LAK predicts that orthorhombic BaNi₂P₄ (r2SCAN structure, axes a < b < c) has a product ρλ of resistivity and mean free path (constant mean free path, along a) of 29.0 ×10⁻¹⁶ Ω m², a product ρλ of resistivity and mean free path (constant mean free path, along b) of 17.8 ×10⁻¹⁶ Ω m², a product ρλ of resistivity and mean free path (constant mean free path, along c) of 29.1 ×10⁻¹⁶ Ω m² and a product ρλ of resistivity and mean free path (constant mean free path, from the conductivity's mean over directions) of 24.0 ×10⁻¹⁶ Ω m².
rev-vdW-DF2 gives the NH₂ overlayer on NiSi(010) (mixed Ni/Si termination, b < a < c) (1.16 nm² cell) (remark: the surface itself rearranges; lies above a mixture of thinner and denser layers in rev-vdW-DF2; may be far too high, as forms that rebuild the surface were set aside) a work function (13.0 per nm²) of 2.42 eV and a mean Bader charge per adsorbate (13.0 per nm²) of -0.70 e.
r2SCAN ΔSCF predicts that an O atom (of a hydroxyl; neighbours Zn at 2.04 Å (which has 4 O), Zn at 2.18 Å (4 O), In at 2.18 Å (6 O); H at 0.989 Å; 0.99 Å from the defect) at interstitial H (charge -1; as a hydroxyl; nearest metals In at 2.5 Å, Zn at 2.5 Å, In at 2.6 Å, In at 2.6 Å and Zn at 2.7 Å) in amorphous phase of In-Ga-Zn-O with 2:1:1 cation stoichiometry (remark: a learned potential made the glass; metals trap two of the electrons, and in HSE06 such forms are almost never as stable as charge +1; without the cell's charged background, about 0.2 eV higher per unit of positive charge) has a core-level O 1s binding-energy shift (relative to its element's mean in the defect-free film) of 1.46 eV.
r2SCAN on r2SCAN+rVV10 geometries predicts that an F atom (bonded to C; one of 8 alike) of gaseous octafluorocyclobutane (C4F8) (isolated molecule) has a Bader charge of F (ground state) of -0.65 e and a Bader charge of F (with the core hole, counting its charge) of 0.08 e.
r2SCAN with semicore states gives a Ga atom (bonded to 4 O at 1.81 to 1.93 Å) in amorphous In-Ga-Zn oxide (In:Ga:Zn = 1:2:1) (defect-free, quenched sample 1) (remark: such values missed their lab check; a learned potential made the glass) a quadrupole coupling C_Q of ⁷¹Ga of 18.0 MHz.
HSE06 on r2SCAN geometries predicts that an O atom (bonded to 4 In; 3.25 Å from the defect) at interstitial H (charge -1; as a hydroxyl; nearest metals Zn at 2.6 Å, In at 2.7 Å, In at 2.7 Å, In at 2.7 Å and In at 2.9 Å) in amorphous InGaZnO4 (cooled at 270 K/ps) (remark: such values missed their lab check; a learned potential made the glass; it may ionize in a larger cell; metals trap two of the electrons, and in HSE06 such forms are almost never as stable as charge +1; the sign means little, as η is near 1) has a quadrupole coupling C_Q of ¹⁷O of -3.63 MHz.
rev-vdW-DF2 predicts that an ordered monolayer of the carboxylic acid C11H5F17O2 (R-COOH → RCOO* + ½ H2, R = 1H,1H,2H,2H-perfluorodecyl) on pristine Ru(0001) (2.27 molecules per nm², 1 per cell) has a number of gauche bonds in the tails of 0 per cell, a mean number of bonds to the surface of 2 per molecule and a mean bond length from the molecule's O to the surface's Ru of 2.09 Å.
B2GP-PLYP-D3(BJ)//ωB97X-D3(BJ) predicts that the gas-phase dissociative ionization e⁻ + NEt3 → CH3CH2N(CH2CH2)CH2CH3⁺ (rearranged) + H + 2 e⁻ (parent molecule: triethylamine) (remark: this method's mean absolute error is over its lab check's limit) has a thermochemical threshold energy at 0 K of 8.54 eV.
RPBE//r2SCAN+rVV10 predicts that the reaction SnCl2(g) + H* → SnHCl2* (insertion in a surface bond) at a surface Ge atom on Ge(110) surface covered with adsorbed hydrogen (1.36 nm² cell) (remark: not checked against measurements) has an activation barrier (from the adsorbed state) of 1.64 eV, a transition-state energy (relative to the separated reactants) of 1.63 eV and a reverse barrier of 1.40 eV.
scalar-relativistic ωB97M-V predicts that a pair of neutral Lu and W atoms in vacuum (lowest electronic state found, head-on collision, by centre-of-mass energy) (remark: not checked against measurements) has a distance of closest approach (at 300 eV) of 0.970 Å, a distance of closest approach (at 1000 eV) of 0.749 Å and a distance of closest approach (at 3000 eV) of 0.572 Å.
DD-RSH-CAM gives interstitial Na in YAG (Y3Al5O12) in Ia-3d (remark: a lower state may be missing; the carriers may be the host's own; this method missed its lab check on levels) an emission width at 300 K (hole capture at charge 0) of 0.68 eV.
r2SCAN + SOC + Boltzmann transport with a constant mean free path predicts that HP-LaPdSn (r2SCAN structure) (remark: the same calculation in r2SCAN missed its lab check; so anisotropic that a polycrystal's value can lie far from the mean) has an ordinary weak-field Hall coefficient at 295 K (negative if electron-like) (field along a) of 5.82 ×10⁻¹⁰ m³/C, an ordinary weak-field Hall coefficient at 295 K (negative if electron-like) (field along c) of -43.3 ×10⁻¹⁰ m³/C and an ordinary weak-field Hall coefficient at 295 K (negative if electron-like) (averaged over directions) of -10.6 ×10⁻¹⁰ m³/C.